First-principles data

formula, symmetry, functional, result
Ti6RhNi, "Pm-3, No. 200", MACE-MPA-0 (machine-learned potential), volume 15.2 Å³ per atom
ordered In0.2Al0.8P0.8As0.2, "R3m, No. 160", DFT (PBEsol), bulk modulus 79 GPa